Computed values

[r2SCAN] MgZn4Al2 in I4/mmm, tetragonal: unscreened plasma energy of free electrons = 7.80 eV, least unscreened plasma energy over polarisations = 7.65 eV, lowest plasmon = 13.53 eV, plasmonic quality −ε1/ε2 at 633 nm = 1.2, sunlight absorbed by an opaque piece = 17 %, daylight through a 10 nm film = 10 %